Calculated properties

Compound	Space group	Functional	Result
HfIr2Zn	Fm-3m	r2SCAN	density of states within about 0.2 eV of the Fermi level 0.096 states/eV per atom; Drude plasma energy (mean over directions) 2.412 eV; resistivity times mean free path, ρλ (mean over directions) 60.67 10⁻¹⁶ Ω m²
BaPdIn2	Cmcm	HSE06	density of states within about 0.2 eV of the Fermi level 0.610 states/eV per atom